Simulation summary

r²SCAN run on Si, Pd-H pair (Pd_Si–H_i), charge -1, C1 but nearly Cs symmetry, local vibrational mode: the only one, mainly a stretch of Pd-H (remark: the structure may be metastable in r2SCAN; the ground state's spin is unsure) finished: harmonic wavenumber ν̃ = 1844 1/cm, harmonic wavenumber for a supercell of 64 lattice sites with single-k-point sampling = 1844 1/cm, harmonic vibrational frequency of the deuterated defect (H → D) = 1309 1/cm